DFT results

Mg4Hg2SeTe5 in P3m1, no. 156 by MACE-MPA-0 (machine-learned potential) → lowest optical phonon at the zone centre (negative if imaginary) 17.62 cm⁻¹
ZnPdLa2As2O2 in P-4m2, no. 115, under biaxial strain of +2.4% in the (110) plane by MACE-MPA-0 (machine-learned potential) → lowest optical phonon at the zone centre (negative if imaginary) 40.75 cm⁻¹
In2Si2S3O3 in P1, no. 1, uniaxial [001] strain of -2% by PET-MAD-S 1.6 (machine-learned potential) → lowest optical phonon at the zone centre (negative if imaginary) 61.23 cm⁻¹
Nb7Ti in P4/mmm, no. 123 by r2SCAN meta-GGA → lowest optical phonon at the zone centre (negative if imaginary) 102.1 cm⁻¹
ordered ZnS0.4Se0.2Te0.4 in R3m, no. 160, uniaxial [1-100] strain of +0.5% by r2SCAN meta-GGA → lowest optical phonon at the zone centre (negative if imaginary) 34.78 cm⁻¹
CoRh7 in Fm-3m by DFT (PBEsol) (remark: not the ground state) → lowest optical phonon at the zone centre (negative if imaginary) 113.0 cm⁻¹
AuV8 in I4/mmm, no. 139, under biaxial strain of -1% in the (001) plane by PET-OMat-S (machine-learned potential) → lowest optical phonon at the zone centre (negative if imaginary) 111.6 cm⁻¹
Al2MgSe4 in R-3m, no. 166 by rev-vdW-DF2 → lowest optical phonon at the zone centre (negative if imaginary) 40.30 cm⁻¹, mean lattice thermal conductivity at 300 K 9.094 W/(m K), lattice thermal conductivity across the c axis at 300 K 12.96 W/(m K), lattice thermal conductivity along the c axis at 300 K 1.363 W/(m K), mean lattice thermal conductivity at 300 K with a single isotope of each element 9.634 W/(m K)
MoV2TiS6 in R3, no. 146 by DFT (PBEsol) → lowest optical phonon at the zone centre (negative if imaginary) 104.4 cm⁻¹
ordered In0.6Al0.4N in R3m, no. 160 by r2SCAN meta-GGA → lowest optical phonon at the zone centre (negative if imaginary) 57.71 cm⁻¹, mean lattice thermal conductivity at 300 K 47.59 W/(m K), lattice thermal conductivity across the c axis at 300 K 60.14 W/(m K), mean lattice thermal conductivity at 300 K with a single isotope of each element 47.89 W/(m K)
SnCaTeO6 in P312, no. 149 by optPBE-vdW → lowest optical phonon at the zone centre (negative if imaginary) 118.9 cm⁻¹
VNb3C2N2 in R-3m, no. 166 by PET-OMat-S (machine-learned potential) → lowest optical phonon at the zone centre (negative if imaginary) -91.26 cm⁻¹
Sc2TlO4F in C2/m by DFT (PBEsol) → lowest optical phonon at the zone centre (negative if imaginary) -166.1 cm⁻¹, mean electronic relative permittivity 5.922, long-wavelength refractive index (mean over directions) 2.433
NbScGe in P4/nmm, no. 129 by MACE-MPA-0 (machine-learned potential) → lowest optical phonon at the zone centre (negative if imaginary) 108.9 cm⁻¹
Al4CdAs4S in R3m, no. 160, under biaxial strain of -0.75% in the (0001) plane by DFT (PBEsol) → lowest optical phonon at the zone centre (negative if imaginary) 38.81 cm⁻¹, mean lattice thermal conductivity at 300 K 15.99 W/(m K), lattice thermal conductivity across the c axis at 300 K 20.21 W/(m K), mean lattice thermal conductivity at 300 K with a single isotope of each element 16.20 W/(m K)
CoMn2Ge in F-43m, no. 216, [001] axis strained by +1.5%, remaining dimensions unchanged by DFT (PBEsol) (remark: doubtful) → lowest optical phonon at the zone centre (negative if imaginary) 208.2 cm⁻¹
Al4CdP4Te in R3m, no. 160, uniaxial [11-20] strain of +1% by DFT (PBEsol) → lowest optical phonon at the zone centre (negative if imaginary) 27.86 cm⁻¹
AlNiCrTi in F-43m, no. 216, uniaxial [001] strain of +1.2% by r2SCAN meta-GGA → lowest optical phonon at the zone centre (negative if imaginary) 140.1 cm⁻¹
ordered Ga0.2Al0.8N in I4/m, no. 87, at 4 gigapascals by r2SCAN meta-GGA → lowest optical phonon at the zone centre (negative if imaginary) 257.5 cm⁻¹, mean lattice thermal conductivity at 300 K 34.88 W/(m K), lattice thermal conductivity across the c axis at 300 K 35.27 W/(m K), lattice thermal conductivity along the c axis at 300 K 34.11 W/(m K), mean lattice thermal conductivity at 300 K with a single isotope of each element 35.17 W/(m K)
BaAl2S2Se2 in Cccm by DFT (PBEsol) → lowest optical phonon at the zone centre (negative if imaginary) 34.65 cm⁻¹, mean electronic relative permittivity 5.025, mean lattice thermal conductivity at 300 K 2.350 W/(m K), mean lattice thermal conductivity at 300 K with a single isotope of each element 2.374 W/(m K), long-wavelength refractive index (mean over directions) 2.242
Al3Cu2Y in P6/mmm, no. 191, shear strain of +4.5% between the [0001] and [11-20] directions by HSE06 hybrid DFT → lowest optical phonon at the zone centre (negative if imaginary) 121.8 cm⁻¹
ordered In0.8Al0.2P in Imm2, no. 44 by DFT (PBEsol) → lowest optical phonon at the zone centre (negative if imaginary) 55.19 cm⁻¹
ordered AuIn0.5Ga0.5Se2 in I-4, no. 82 by r2SCAN meta-GGA → lowest optical phonon at the zone centre (negative if imaginary) -26.65 cm⁻¹
Ni2GeO4 in Fd-3m, no. 227, under biaxial strain of +1% in the (001) plane by DFT (PBEsol) → lowest optical phonon at the zone centre (negative if imaginary) 155.3 cm⁻¹
AgCa2Ba in P4/mmm, no. 123 by DFT (PBEsol) → lowest optical phonon at the zone centre (negative if imaginary) 41.94 cm⁻¹
InMgBr2Cl in P4/mmm, no. 123, uniaxial [110] strain of +3% by DFT-LDA → lowest optical phonon at the zone centre (negative if imaginary) -39.57 cm⁻¹
hexagonal WN in P-6m2, no. 187, shear strain of +3.6% between the [1-100] and [11-20] directions by PET-OMat-S (machine-learned potential) → lowest optical phonon at the zone centre (negative if imaginary) 321.3 cm⁻¹
Ni7Ir in Fm-3m, no. 225 by HSE06 hybrid DFT → lowest optical phonon at the zone centre (negative if imaginary) 103.2 cm⁻¹
Ni5Ir in Cmmm, no. 65, under biaxial strain of -2.25% in the (010) plane by SevenNet-l3i5 (machine-learned potential) → lowest optical phonon at the zone centre (negative if imaginary) 130.3 cm⁻¹
Nb2Hf2CN3 in P4mm, no. 99 by DFT (PBEsol) → lowest optical phonon at the zone centre (negative if imaginary) 112.7 cm⁻¹
Sn2Cu2Ca in C2/m, no. 12 by MACE-MPA-0 (machine-learned potential) → lowest optical phonon at the zone centre (negative if imaginary) 81.41 cm⁻¹
TiV2SiC4 in P3m1, no. 156, uniaxial [0001] strain of +1.5% by MACE-MPA-0 (machine-learned potential) → lowest optical phonon at the zone centre (negative if imaginary) 92.49 cm⁻¹